{"formula": "KPbCuCl6", "sg": "C2, monoclinic", "xc": "r2SCAN+rVV10", "electron effective mass along b [m_e]": 9.2, "effective mass m_n* for electrons 11° away from [101] [m_e]": 12, "effective mass m_n* for electrons 7° away from [10−1] [m_e]": 27}
{"formula": "Y3VO6", "sg": "R-3, rhombohedral", "xc": "r2SCAN+U", "electron eff. mass (ab plane) [m_e]": 34, "electron m* (∥ c) [m_e]": 32}
{"formula": "NaZn2AlTe4", "sg": "I-42m, tetragonal", "xc": "r2SCAN+rVV10", "electron eff. mass (ab plane) [m_e]": 0.16, "electron m* (∥ c) [m_e]": 0.19}
{"formula": "KUGeO5", "sg": "C2/c, monoclinic", "xc": "r2SCAN+U", "electron effective mass along b [m_e]": 2.3, "effective electron mass at 13° to the a direction [m_e]": 3.5, "effective mass of electrons at an angle of 13° to the normal of the ab plane [m_e]": 7.5}
{"formula": "C14H26CoO20S2", "sg": "P-1", "xc": "r2SCAN+U+rVV10", "effective mass m_n* for electrons 3° away from [1−10] [m_e]": 2.5, "effective mass m_n* for electrons 3° away from [110] [m_e]": 3.4}
{"formula": "FrSmZnSe3", "sg": "Cmcm, orthorhombic", "xc": "r2SCAN+rVV10", "electron m* (∥ a) [m_e]": 0.28, "electron m* (∥ c) [m_e]": 0.56, "electron effective mass along b [m_e]": 1.1}
{"formula": "FrV2SbO8", "sg": "P-3, trigonal", "xc": "r2SCAN meta-GGA", "electron eff. mass (ab plane) [m_e]": 2.5, "electron m* (∥ c) [m_e]": 39}
{"formula": "HgScBr3", "sg": "R-3, rhombohedral", "xc": "r2SCAN+rVV10", "electron eff. mass (ab plane) [m_e]": 2.5, "electron m* (∥ c) [m_e]": 12}
{"formula": "Li2NiF4", "sg": "Imma, orthorhombic", "xc": "r2SCAN+U", "electron effective mass along b [m_e]": 5.0, "electron m* (∥ a) [m_e]": 7.3}
{"formula": "Mn5(AsO4)3Cl", "sg": "P6_3/m, hexagonal", "xc": "r2SCAN+U", "electron eff. mass (ab plane) [m_e]": 0.38, "electron m* (∥ c) [m_e]": 0.43}
{"formula": "C13H3BBr6F2N2S", "sg": "P-1, triclinic", "xc": "r2SCAN+rVV10", "effective mass m_n* for electrons 5° away from [101] [m_e]": 11, "effective mass m_n* for electrons 11° away from [110] [m_e]": 29, "effective mass m_n* for electrons 6° away from [1−1−1] [m_e]": 36}
{"formula": "CaFe2O4", "sg": "Pmmn, orthorhombic", "xc": "r2SCAN+U", "electron m* (∥ a) [m_e]": 0.92, "electron m* (∥ c) [m_e]": 6.4}